Formula; Case; Theory; Remark; Result
Ta2O5 glass; reaction Ta-O + NH3 → Ta-NH2 + H-O of one molecule with one Ta-O bond, site selected as typical, Ta–O distance 2.02 Å, first shell of 6 O for the attacked Ta and 2 Ta for the leaving O, Ta–O–Ta = 167°; r²SCAN+rVV10; "not checked against measurements; a learned potential made the glass; other bonds change too; the search is unsure in glasses with a metal"; energy of the unreacted molecule adjacent to the bond vs. the isolated molecule and guest-free glass -0.94 eV
gas-phase cleavage of YCl3(NH3)⁺ into YCl3 and NH3 with charge retention on NH3; -; ωB97M-V//ωB97X-D3(BJ); not checked against measurements; energy of dissociation at 0 K 1.54 eV
bare Cu(111); ordered monolayer of the alkyne C20H38 (R-C≡CH → RCC* + ½ H2, R = octadecyl), 4.55 molecules per nm², 1 per cell; BEEF-vdW on rev-vdW-DF2 geometries; not checked against measurements; "reaction energy per molecule relative to the uncoated surface and gas-phase molecules (negative = favorable) -1.32 eV; work function of the surface without the monolayer 4.98 eV"
cubic BP; Sb_B, defects of charge +2, ignoring scattering from mobile carriers; r²SCAN + T-matrix and Boltzmann transport; this method missed its lab check on dopants that give free carriers; "lattice thermal conductivity κL (300 K, 1e17 defects/cm³) 465 W/(m·K); phononic thermal conductivity at room temperature with 1 × 10¹⁸ defects per cubic centimeter 423 W/(m·K); lattice thermal conductivity at room temperature for a defect concentration of 1 × 10¹⁹ cm⁻³ 308 W/(m·K); lattice thermal conductivity at room temperature for a defect concentration of 1 × 10²⁰ cm⁻³ 136 W/(m·K); lattice thermal conductivity (LTC) with 1 × 10^21 defects/cm^3 at room temperature 39.0 W/(m·K)"
F-atom loss on electron ionization of gaseous SnF2 (products: SnF⁺ + F + 2 e⁻); -; CCSD(T)//ωB97X-D3(BJ); not checked against measurements; 0 K thermochemical threshold energy 12.50 eV
a-SiO2 with 4.1 F/nm²; reaction F* + HfCl4 → Cl* + HfFCl3, A = 1.45 nm² per cell; r²SCAN+rVV10; "an unconfirmed saddle; one patch of a glass that a learned potential made; the slab has a lower form"; "QTAIM charge of the reacting Si atom at the transition state 3.31 e; QTAIM charge of the reacting F atom at the transition state -0.80 e; QTAIM charge of the reacting Hf atom at the transition state 2.52 e; QTAIM charge of the reacting Cl atom at the transition state -0.72 e"
(La,Y):ZrO2, tetragonal P42/nmc, 3.12% La plus 3.12% Y cation-site substitution with compensating vacancies on 1.56% of O sites; zero stress, one Zr30LaYO63 special quasirandom structure (SQS); LDA; not checked against measurements; direction-averaged optical permittivity 5.52
gas-phase dissociative ionization e⁻ + TiCl3(OtBu) → TiCl2(OtBu)⁺ + Cl + 2 e⁻; -; r²SCAN-D4//ωB97X-D3(BJ); not checked against measurements; 0 K thermochemical threshold energy 11.89 eV
polar orthorhombic (Pca21) HfO2 with Ti on 6.25% of the cation sites; stress-free, one quasi-random Hf30Ti2O64 cell, single domain, axis 1 the long one and 3 along the polarization as counted from fluorite; LDA; not checked against measurements; "elastic stiffness constant C44 94 GPa; elastic stiffness constant C55 98 GPa; elastic stiffness constant C66 142 GPa"
single Au atom adsorbed on clean TiC(100); unreacted on the surface; PBEsol; the same calculation in r2SCAN+rVV10 missed its lab check; atomic binding energy to the surface, referenced to the atom in vacuum (positive if bound) 2.44 eV
N_O in a-InGaZnO4; on the O site with neighbors Ga (1.88 Å), Ga (1.96 Å), Zn (2.08 Å) and In (2.28 Å) in the pristine host; DD-PBE0; "a learned potential made the glass; not checked against measurements, and a related check on crystals missed; a single hole may be bound too weakly; one site in one model"; "donor ionization energy (0/+) 0.76 eV; (-/0) defect level below the bottom of the conduction band 1.54 eV; (0/+) defect level above the top of the valence band 2.84 eV; acceptor ionization energy (-/0) 2.06 eV"
the reaction CH3NH2* → CH2NH2* + H* on Al-terminated RuAl(100); -; RPBE//rev-vdW-DF2; the program warned about an electronic state; activation energy from the adsorbed reactant 1.62 eV
freestanding anatase-phase (I41/amd) TiO2 nanosheet with (101) faces and 6 cation layers; 2x1 slab supercell without adsorbates; LDA on r²SCAN+rVV10 geometries; "not checked against measurements; these methods wrongly put other TiO2 phases below rutile"; "energy difference ΔE relative to the bulk tetragonal rutile (P42/mnm) phase 124.7 meV per cation; E_rel of the parent bulk (ref. bulk rutile, P42/mnm) -35.8 meV per cation"
in-layer Se interstitial in free-standing 2H Janus WSSe monolayer; -; r²SCAN+rVV10 + spin-orbit coupling; "the same atoms are lower as another defect; such values missed their lab check"; "acceptor ionization energy (-/0) 1.80 eV; (-/0) defect level below the bottom of the conduction band -0.23 eV; defect level ε(0/-1) with respect to the vacuum level -3.62 eV; (2-/-) defect level above the top of the valence band 2.13 eV; (2-/-) defect level below the bottom of the conduction band -0.55 eV; defect level ε(-1/-2) with respect to the vacuum level -3.30 eV"
reaction Cu(hfac)2* → Cu(hfac)* + hfac* on Al-terminated θ-CuAl2(001) precovered with 2.7 CH3 per nm²; 1.83 nm² cell, hfac: hexafluoroacetylacetonate; harmonic transition-state theory on optB88-vdW//rev-vdW-DF2; "the same calculation in rev-vdW-DF2 missed its lab check on clean surfaces' barriers; the surface itself rearranges; it may split as it lands; the saddle has no imaginary mode on a rigid slab; may be too fast, as any rise to the separated fragments isn't counted"; "log10 of the rate constant of the forward reaction in s⁻¹ at 200 °C 11.6; log10 of the rate constant of the forward reaction in s⁻¹ at 300 °C 11.7; log10 of the rate constant of the forward reaction in s⁻¹ at 400 °C 11.8"
clean Mo(110); "reaction C4H7O* + H2O → butanal + OH* at a full inhibitor layer of butanal (bound by butanal → C4H7O* + ½ H2; 5.9 per nm²), A = 1.54 nm² per cell"; r²SCAN+rVV10; the reference surface relaxed to a lower form; "QTAIM charge of the reacting C atom at the transition state -0.19 e; QTAIM charge of the reacting H atom at the transition state 0.48 e"
C2H4 on the Si(100)-(2×1):Cl surface, one Cl on every dimer atom; coverage 0.85 per nm², reacted: 2 of its C on 1 Si, inserted into a surface bond, and in the surface 1 Si-Si bond opened; r²SCAN+rVV10; "not checked against measurements; other products may be lower"; reactive adsorption energy relative to the gas-phase molecule (negative = exothermic) -0.65 eV
amorphous gallium-zinc oxide (5:1 Ga:Zn); Ga atom (bonded to 4 O at 1.84 to 1.91 Å), melt-quench model no. 2, without defects; r2SCAN; "such values missed their lab check; a learned potential made the glass"; "⁷¹Ga quadrupole coupling constant (C_Q) 34.8 MHz; quadrupolar asymmetry parameter ηQ 0.09"
CHOH on Al/Co-terminated CoAl(110); -; rev-vdW-DF2; some starts fell apart, so it may be short-lived; "sum of net atomic Bader charges over the adsorbate -0.79 e; adsorbate-induced work function change, one adsorbate per 0.91 nm² -0.41 eV; upper end of the adsorbate's harmonic vibrational spectrum 3530 cm-1"
gaseous Bi(SH)3⁻; doublet, anion of: tris(sulfanyl)bismuth; ωB97X-D3(BJ); -; "shortest Bi–S bond length (central atom to ligand) 2.508 Å; maximum Bi–S distance (central atom to ligand) 2.770 Å; min ∠S-Bi-S 86 deg; largest ∠S–Bi–S 165 deg"
isolated neutral Si–Ag diatomic system; state: lowest found, energy reference: free atoms; scalar-relativistic CCSD(T); not checked against measurements; "interaction potential at an internuclear distance of 0.5 Å 1227.5 eV; interaction potential at an internuclear distance of 0.6 Å 703.7 eV; interaction potential at an internuclear distance of 0.7 Å 430.7 eV; interaction potential at an internuclear distance of 0.9 Å 167.2 eV; interaction potential at an internuclear distance of 1 Å 101.9 eV; interaction potential at an internuclear distance of 1.1 Å 62.80 eV"
the fcc Ir(111) / 12.1 Cl atoms per nm² / fcc Ir(111) junction; listed from the bottom up, close-packed rows parallel, the two leads twinned; r2SCAN; an idealized interface; σ_Bader(Cl) -4.6 e/nm²
aqueous-phase [Ga(C2H7O7P2)(H2O)4]2+; "octahedral, singlet, ligand bound by 2 phosphoryl O, protonated at alcohol O and phosphoryl O ×3; ligand, in any protonation state: 1-hydroxyethane-1,1-diphosphonate"; ωB97M-V/SMD//B3LYP-D4 with 12 explicit outer waters; -; total outer-water charge (IAO) 0.90 e
B/P co-doped amorphous silica (3 B and 2 P per 14 Si, Si28B6P4O75 supercell); one Cl2 molecule, at one cell's bottleneck, in a ring of 5 Si, 1 B, 1 P and 7 O atoms, centred 2.19 Å from the nearest atom of the undisturbed glass, closest contact Cl to B 2.56 Å, at the transition state; r²SCAN+rVV10; the glass is a bond-switching model; "molecular Bader charge 0.03 e; molecular bond distance d_mol 1.978 Å; maximum host-atom displacement 0.56 Å; glass-network distortion energy ΔE_dist 0.67 eV"
SiH2(NHtBu)2 adsorbed on fluorinated wurtzite ZnO(10-10), with 11.9 F per nm²; molecularly adsorbed at 0.50 per nm²; RPBE-D3//r²SCAN+rVV10; "not checked against measurements; the surface is metastable, as it has a lower form; a bond of the surface opens"; adsorption energy, negative when adsorption is favourable -1.41 eV
a-MoO3 surface (4.1 OH nm⁻²) representing the native oxide of molybdenum; reaction O-H* + Mo(NtBu)2(NMe2)2 → O-Mo(NtBu)(NHtBu)(NMe2)2* (Mo(NtBu)2(NMe2)2 = bis(tert-butylimido)bis(dimethylamido)molybdenum), lateral cell area 1.46 nm², under 10 Pa of gas; transition-state theory on optB88-vdW//r²SCAN+rVV10; "r2SCAN+rVV10 missed its lab check on sticking probabilities; a lower path may exist; an electron probably moves on adsorption; its electronic state is in doubt; one patch of a glass that a learned potential made; the adsorbed molecule is an ion; with estimated vibrations"; lg(k/s⁻¹) for the reaction starting from the adsorbed state, 250 °C 5.6
an O vacancy with added H near the interface of amorphous SiO2 on amorphous InGaZnO4 (model 2); 0.4 Å into the amorphous SiO2 from interface 1; r2SCAN; "one site in one model; includes a wider rearrangement of the stack; the passivant doesn't stay bonded at the defect; an unsure charge correction; its depth differs with its charge; not checked against measurements"; binding energy (positive if bound) relative to interstitial H 5.0 Å into the amorphous SiO2, Fermi level at the VBM of amorphous InGaZnO4 1.58 eV
a-SiC:H with 42 at.% H (modeled as Si40C44H60); reaction Si-C + H2O → Si-OH + H-C of one molecule with one Si-C bond, single typical site, bond length 1.9 Å, first shell of target Si: 4 C, of leaving C: 2 H and 2 Si, angles to the bond at C: 106°, 108°, 109°; r²SCAN on r²SCAN+rVV10 geometries; "barely checked against measurements; the glass is a bond-switching model; probably about 0.2 eV too low, to judge by coupled cluster on molecules"; "saddle-point energy (isolated molecule + pristine glass taken as zero) 3.00 eV; barrier height from the molecule's lowest-energy configuration adjacent to the bond 3.08 eV"
aqueous oxidation of the Si-Si bond of Si(BH3⁻)(SiH3)(OH)-SiH3 (a cluster model of silicon with boron) by peracetic acid; concerted oxidation with 3 additional explicit waters, etchant concentration 1 mol L⁻¹; ωB97M-V/SMD//B3LYP-D4; this method missed its lab check; "maximum Gibbs energy rise from the reactants or any minimum to a later transition state at 25 °C 109.5 kJ/mol; log10 of the reaction rate per bond in 1/s from the Eyring equation at 25 °C with 1 M etchant -6.4; decimal logarithm of the second-order Eyring rate coefficient per bond in dm³ mol⁻¹ s⁻¹ at 25 °C and infinite dilution -6.4"
isolated neutral F–Os diatomic system; lowest-energy state found, zero impact parameter, as a function of c.m. collision energy; scalar-relativistic PBE0; not checked against measurements; "r_min(E = 300 eV) 0.698 Å; r_min(E = 1000 eV) 0.500 Å; r_min(E = 3000 eV) 0.3413 Å"
isolated neutral Na–Te diatomic system; state: lowest found, energy reference: free atoms; scalar-relativistic PBE0; not checked against measurements; "interaction potential at an internuclear distance of 1.3 Å 28.04 eV; interaction potential at an internuclear distance of 1.4 Å 19.29 eV; interaction potential at an internuclear distance of 1.5 Å 13.36 eV; interaction potential at an internuclear distance of 1.6 Å 9.181 eV; interaction potential at an internuclear distance of 1.8 Å 3.911 eV; interaction potential at an internuclear distance of 2 Å 1.052 eV"
clean Rh(111); C atom (bonded to H, 2 C and Mg, and to Rh of the surface) of intact adsorbed MgCp2, coverage 1.01 × 10¹⁴ cm⁻²; r²SCAN ΔSCF on r²SCAN+rVV10 geometries; "its lab check passed, but had no case like this; partly dissociated, with a bond stretched by over 18%; at best metastable, as a reacted form is lower"; C 1s binding energy (referenced to the Fermi level, calibrated to one measured line) 284.05 eV